Calculated properties

RPBE//r2SCAN+rVV10 predicts that the etch step (*Ge)(*GeH)2Ge• + SF4(g) → (*Ge)(*GeH)2GeF + SF3(g) (the dangling bond taking F from SF4) on Ge(110), with one H on each top Ge atom (1.36 nm² cell) (remark: r2SCAN+rVV10 missed its lab check on barriers; semilocal DFT tends to lower or remove radicals' barriers) has a forward barrier from the adsorbed state of 0.53 eV, a TS energy relative to isolated reactants of 0.70 eV, a reverse activation energy relative to the adsorbed products of 1.44 eV and an effective activation energy Ea,eff (largest rise from any state to any subsequent state, desorption included) of 0.70 eV.
rev-vdW-DF2//r2SCAN+rVV10 gives the reaction O-Hf(OtBu)3* + H2O → O-Hf(OH)(OtBu)2* + tBuOH (co-reactant's ligand exchange; following O-H* + Hf(OtBu)4 → O-Hf(OtBu)3* + tBuOH; the grafted Hf is bonded to two O of the surface) on hydroxylated (-111) surface of monoclinic HfO2, bearing 2.3 terminal and 2.3 bridging OH groups per square nanometre (1.31 nm² simulation cell) (remark: r2SCAN+rVV10 missed its lab check on barriers; a higher saddle may lie on the way; the barrier may be largely the molecule's release from another site; the saddle may be that of another motion) an Ea (relative to the adsorbed state) of 1.31 eV, an ETS relative to separated reactants of 0.12 eV and a reverse activation energy from the adsorbed products of 1.47 eV.